Calculated properties

When Sc3Na2RbSe6 in Cm is calculated with TASK (remark: doubtful), the mean electron effective mass is 0.95 m_e.
We ran PET-OMat-S+D3(BJ) (machine-learned potential) on SiBiSe3 in R-3 and found that its bulk modulus is 26 GPa.